[HISS] baddeleyite-type HfO₂, point defect V_Hf, net spin 0 μB at charge 0 and 1 μB at charge -1 (remark: a lower electronic state was found; the carrier changes its orbital on the way; one vibration describes it poorly; from an extrapolated curve; such barriers missed their lab check, and real ones can be far lower): classical barrier for electron capture at charge state 0 (configuration-coordinate diagram) = 0.07 eV
[rev-vdW-DF2] Rh₂Si(1 0 1) (space group Pnma, #62), outer planes as cut: Rh/Rh/Si/Si at depths of 0.0/0.2/0.5/1.5 Å, axes: 5.5 × 3.9 × 7.4 Å (remark: not checked against measurements): surface energy γ = 2.56 J/m2
[r2SCAN meta-GGA] 4H-SiC, point defect Auᵢ (remark: the spin is unsure; a lower state may be missing): unpaired electron count at charge +1 = 0.0, unpaired electron count at charge 0 = 1, unpaired electron count at charge -1 = 0.0, local magnetic moment on the Au atom in charge state 0, within its PAW sphere = 0.01 μB
[rev-vdW-DF2] reaction Ti(N(CH3)2)2(NH)* + H* → Ti(N(CH3)2)(NH)* + HN(CH3)2* on N/Ti-terminated TiN(100) (remark: this method puts whole depositions too far uphill): ΔE_rxn (species adsorbed separately) = 0.64 eV
[HSE06 hybrid DFT] c-Si, point defect N_Si, net spin 0 μB at charge +1 and 1 μB at charge 0 (remark: the carrier changes its orbital on the way; such barriers missed their lab check, and real ones can be far lower): height of the crossing point above the initial-state minimum in the configuration coordinate diagram, hole capture at q = 0 = 0.00 eV, Marcus barrier for hole capture in charge state 0 = 0.01 eV
[r2SCAN + transition-state theory with a kT/h prefactor] a regular O atom near the interface of amorphous HfO2 on amorphous InGaZn4O7, 3.7 Å into the amorphous HfO2 from interface 1, total charge +1, reaction: O-H → H on another O, sought towards the channel's middle (remark: one path at one site in one model; not checked against measurements): log10 of the forward rate constant (s⁻¹) from the ZPE-corrected barrier at 125 °C = 6.3, log10 of the forward rate constant (s⁻¹) from the ZPE-corrected barrier at 400 °C = 9.2
[r2SCAN on HSE06 geometries] InGaZnO4 (space group P2/m), Al on Zn's site next to a vacancy of Zn, Ga and Zn ordered in rows, charge 0, spin 1/2, about C1 symmetry, nucleus: Zn with 4 O at 1.97 to 2.00 Å, 2.0 Å from the atom with the most spin (remark: this charge is never the stable one; the isotropic part lacks core polarization): ⁶⁷Zn isotropic hyperfine interaction A_iso = -15.8 MHz, axial hyperfine parameter b(⁶⁷Zn) (where A∥ = a + 2b) = -1.50 MHz
[r2SCAN meta-GGA] amorphous 1:1:4 indium-gallium-zinc oxide, Ga atom (neighbours O at 1.81, 1.85, 1.88 and 1.96 Å; nearest metal Zn at 2.95 Å), defect-free, quenched sample 4 (remark: not checked against measurements; a learned potential made the glass): ΔEB(Ga 1s, initial state) with respect to the pristine-film Ga average = 0.46 eV
[DFT-LDA] sphalerite-type Al₀.₇₅Sc₀.₂₅N with La occupying 2.08% of the cation sublattice, stress-free, one quasi-random Al35Sc12LaN48 cell (remark: not checked against measurements): a-axis length = 4.481 Å
[dielectric-dependent range-separated hybrid r2SCAN] Pd on S's site in free-standing monolayer 2H-MoS2: lowest-energy charge state for a mid-gap Fermi level = 0.00 e, most positive stable charge state = 0.00 e, stable charge state, min. = -1 e
[optB88-vdW//rev-vdW-DF2] surface-bound CH₃CC on silicon-terminated Mo₃Si(110) (remark: the same calculation in rev-vdW-DF2 missed its lab check): formation energy relative to CH₄(g) and H₂(g) = 3.34 eV
[TASK on r2SCAN geometries] 3C-SiC (F-43m) containing 1.8×10²¹ cm⁻³ of substitutional P_C (3.7% of the C sublattice), periodic array of neutral dopants, at the undoped r2SCAN lattice, no spin-orbit coupling (remark: the same calculation in HSE06 missed its lab check): EF relative to the VB edge = 2.546 eV, m*_opt (electrons) = 0.358 m0, bare plasma energy = 2.62 eV
[harmonic transition-state theory on optB88-vdW//rev-vdW-DF2] surface reaction HCl* + O* → OH* + Cl* on the Si-terminated tetragonal MoSi₂(112) surface (remark: the same calculation in rev-vdW-DF2 missed its lab check on barriers; the surface itself rearranges): log10 of the forward rate constant in s⁻¹ at 200 °C, per site at unit coverages = 12.0, log10 of the forward rate constant in s⁻¹ at 300 °C, per site at unit coverages = 11.8, log10 of the forward rate constant in s⁻¹ at 400 °C, per site at unit coverages = 11.8, log10 of the reverse reaction rate per site in s⁻¹ at unit coverages and 300 °C = -1.2
[GGA-PBEsol] IrAl (space group Pm-3m, #221), randomly distributed O interstitials, 11.8 per 100 lattice sites (remark: a cell changed shape, which a film might not allow; not fully relaxed): electronic density of states at the Fermi energy, N(EF) = 0.22 states/(eV atom)
[transition-state theory on optB88-vdW//r2SCAN+rVV10] amorphous Si₃N₄ with surface densities of 4.3 NH₂ and 4.3 NH per nm², reaction N-[C4H8O]* + HfCp(NMe2)3 → N-Hf(C5H5)(NMe2)2* + [C4H8O]NMe2* (HfCp(NMe2)3 = (cyclopentadienyl)tris(dimethylamido)hafnium) at a full inhibitor layer of butanal (bound by butanal → C4H8O*; 0.9 per nm²), 1.16 nm² cell, gas at 10 Pa (remark: not checked against measurements; a structure isn't fully relaxed; from a constrained structure, not a true saddle; its edge-sharing tetrahedra may be unusually reactive; one patch of a glass that a learned potential made; the slab has a lower form; with estimated vibrations): log10 of the first-order rate constant for reaction of the adsorbed species, in s⁻¹, at 250 °C = -41.5
[HSE06-D3(BJ)//r2SCAN+rVV10] amorphous SiO2 with 4.1 OH per nm², reaction O-H* + MoO2Cl2 → O-MoO2Cl* + HCl at a full inhibitor layer of butylphosphonic acid (bound by BuPO3H2 + OH* → PC4H10O3* + H2O; 3.4 per nm²), less one molecule per cell,, 1.45 nm² cell (remark: not checked against measurements; one patch of a glass that a learned potential made; the slab has a lower form): reaction energy to the adsorbed products, relative to the separated reactants = -0.47 eV